When Co replacing Sn in rutile O2Sn in P42/mnm, #136 (charge -1, spin 2, about D2h symmetry, nucleus: Sn with 6 O at 2.04 to 2.09 Å, 3.15 Å from the atom with the most spin, mean of 2 alike) is calculated with HSE06 hybrid DFT (remark: the isotropic part lacks core polarization), the principal ¹¹⁹Sn hyperfine value (smallest in size) is 36.4 MHz, the principal ¹¹⁹Sn hyperfine value (middle in size) is 36.8 MHz and the principal ¹¹⁹Sn hyperfine value (largest in size) is 38.3 MHz.